First-principles data

Formula; Case; Method; Remark; Result
TiN(100) with one Ti at 0.2 Å depth replaced by Zr; -; rev-vdW-DF2; this method missed its lab check on pure metals; "formation energy of substitutional Zr on the Ti site (referenced to the elemental solids) -0.05 eV; seg. energy (ref. like site at depth 4.2 Å, negative favors this site) -0.58 eV"
Sb in place of one Ti atom 1.0 Å below the Si-terminated C49-TiSi2(021) surface; axes a < c < b, Sb relaxes off the site; r2SCAN+rVV10 on rescaled rev-vdW-DF2 geometries; "the same calculation in rev-vdW-DF2 missed its lab check on pure metals; the real surface would probably be partly covered by its own adatoms; metastable, as the impurity lies lower away from the site"; substitution energy of Sb for Ti (Sb referenced to gas-phase SbH3 minus 3/2 H2, Ti to solid Ti) 1.14 eV
one Zr-for-Si substitution 3.1 Å deep in PtSi(011) with Si termination; crystal axes b, a, c in order of increasing length; rev-vdW-DF2; this method missed its lab check on pure metals; "formation energy of substitutional Zr on the Si site (referenced to the elemental solids) -0.15 eV; seg. energy (ref. like site at depth 5.1 Å, negative favors this site) -0.45 eV"
one Ir-for-Si substitution 4.2 Å deep in TaSi2(10-12) with Si termination; -; RPBE on rescaled rev-vdW-DF2 geometries; the same calculation in rev-vdW-DF2 missed its lab check on pure metals; formation energy of substitutional Ir on the Si site (referenced to the elemental solids) 1.15 eV
Zr at an Ta site in a-Ta75Si25; averaged over sites; PBEsol on r2SCAN geometries; "not checked against measurements; a learned potential made the glass"; substitution energy relative to bulk Zr and bulk Ta 0.32 eV
substitutional As at the Si site 1.9 Å below the Co/Si-terminated CoSi2(110) surface; -; r2SCAN+rVV10 on rescaled rev-vdW-DF2 geometries; the same calculation in rev-vdW-DF2 missed its lab check on pure metals; "substitution energy of As for Si (As referenced to gas-phase AsH3 minus 3/2 H2, Si to solid Si) 0.18 eV; seg. energy (ref. like site at depth 3.8 Å, negative favors this site) 0.04 eV"
Re at an W site in a-W36Si14N50; averaged over sites; r²SCAN; "not checked against measurements; a learned potential made the glass"; substitution energy relative to bulk Re and bulk W 0.25 eV
Zr-doped stepped Rh(211) (one dopant atom on the Rh site 4.5 Å below the surface); -; BEEF-vdW on rescaled rev-vdW-DF2 geometries; the same calculation in rev-vdW-DF2 missed its lab check on pure metals; formation energy of substitutional Zr on the Rh site (referenced to the elemental solids) -2.03 eV
single Ag-for-Ni substitution 1.4 Å under the terminating Al plane of NiAl(100); -; BEEF-vdW on rescaled rev-vdW-DF2 geometries; "the same calculation in rev-vdW-DF2 missed its lab check on pure metals; the clean slab may be magnetic; metastable, as a structure with a displaced host atom lies lower"; Ag-for-Ni substitutional energy E_subst (reference states: pure solid Ag, pure ferromagnetic solid Ni) 1.69 eV
one Ga atom filling a monovacancy 0.3 Å beneath the Ru(10-11) surface; -; rev-vdW-DF2; this method missed its lab check on pure metals; "substitution energy of Ga for Ru (Ga referenced to gas-phase GaH3 minus 3/2 H2, Ru to solid Ru) -2.88 eV; seg. energy (ref. like site at depth 4.4 Å, negative favors this site) -1.38 eV"
substitutional Sb at the Ti site 5.1 Å below the Si/Ti-terminated Ti5Si3(0001) surface; -; r2SCAN+rVV10 on rescaled rev-vdW-DF2 geometries; "the same calculation in rev-vdW-DF2 missed its lab check on pure metals; the slab may have a lower magnetic state"; substitution energy of Sb for Ti (Sb referenced to gas-phase SbH3 minus 3/2 H2, Ti to solid Ti) 1.41 eV